Simulation summary

We ran r²SCAN on Sc6Se5 in P-3m1, trigonal and found that its ΔEf is -1.65 eV per atom.
When the (01-11) surface of Sc3Cu2Ga in P-3m1, trigonal is calculated with r²SCAN, the workfunction is 3.11 eV.